{"formula": "tetragonal ScCuTe2", "sg": "P-42_1m, no. 113", "xc": "GAM", "remark": "without LO-TO splitting", "highest Γ-point phonon frequency [cm^-1]": 192}